Simulation summary

tetragonal Pd₆PtCr in P4/mmm | MS-B86bl | net spin moment 0.3 μB/atom
YScTl2Te4 in P2/m | r²SCAN | E_f -1.2 eV atom⁻¹
cubic Ga₂In₆N in Fm3̄m, fixed Sc₆Ga₂N cell | HSE | theoretical energy band gap 0.0 eV
tetragonal magnesium metaborate in I4/m | r2SCAN+D3(BJ) | me* 0.62 m0
fcc iron in Fm3̄m, -1.5% axial strain in the [110] direction | r²SCAN | net spin moment 2.8 μB/atom; vs observed: Fe (fcc, Fm-3m): saturation moment per atom 2.5 μB (film, metastable fcc, epitaxial, high-spin, lattice constant 3.65 A)
orthorhombic Sn₂Ir₂Mg in Pmmn | r²SCAN | bulk modulus B0 141 GPa
tetragonal Mn₃CrZr₄ in P4/mmm | PET-OMat-S (machine-learned potential) | GH 38.95 GPa | aggregate Young's modulus Y (VRH) 105.6 GPa | C11 204.7 GPa | C12 79.13 GPa | C13 81.13 GPa | C33 207.3 GPa
Sn4Ge2Se3Te3 in P2/m, -1% biaxial strain in the (001) plane | PET-MAD-S 1.6 (machine-learned potential) | strain energy per atom 1.134 meV per atom | avg. in-plane stress (+ = tension) -0.656 GPa
trigonal ScAgS₂ in P3m1 | r²SCAN | E_f -1.5 eV atom⁻¹
Na2O in R-3m | PBEsol+D3(BJ) (remark: doubtful: it includes the strain energy of another functional's geometry) | E_f -1.2 eV atom⁻¹; vs observed: Na2O (anti-fluorite, Fm-3m): formation enthalpy -99.4 kcal/mol (298 K)
RhNiCu2Al4 in Immm | SevenNet-l3i5 (machine-learned potential) | bulk modulus B0 139 GPa
HoBi2O4Cl in P4/mmm | SevenNet-0 (machine-learned potential) | E_f -2.1 eV atom⁻¹